Simulation summary

HZO (No. 7), La$_{\mathrm{Hf}}$–W$_{\mathrm{Hf}}$ center, polar orthorhombic phase, Hf and Zr in alternate (001) planes, charge -1, spin 1, about C1 symmetry, nucleus: Zr with 7 O at 2.03 to 2.26 Å, 3.45 Å from the atom with the most spin; r2SCAN on HSE06 geometries (remark: hardly checked against measurements for such a metal; the isotropic part is numerically unsure by about 3 MHz; the isotropic part lacks core polarization; in a test radical the isotropic part was over 25% off the all-electron value); isotropic component of the ⁹¹Zr hyperfine tensor -5.36 MHz
monoclinic zirconium dioxide, Cl$_{\mathrm{O}}$–Va$_{\mathrm{O}}$ center, charge +2, spin 1/2, on the O site with 3 Zr at a mean 2.09 Å and the O site with 3 Zr at a mean 2.09 Å, about C1 symmetry, nucleus: Zr with 6 O at 2.03 to 2.28 Å, 3.48 Å from the atom with the most spin; DD-PBE0 on HSE06 geometries (remark: hardly checked against measurements for such a metal; much of the isotropic part may be the PAW potential's error; the isotropic part is numerically unsure by about 3 MHz; the orbital term is left out, and may be large; the isotropic part lacks core polarization); isotropic component of the ⁹¹Zr hyperfine tensor -53.1 MHz